RPBE//rev-vdW-DF2 predicts that the reaction (CH3)2NNH2* → N(CH3)2* + NH2* on Ru(0001) precovered with 9.8 CO per nm² (1.02 nm² cell) (remark: the layer rearranges into a higher form than its reference, and a lower one may exist) has a difference in gas-referenced transition-state energy between the covered and clean surfaces (covered − clean) of 2.15 eV.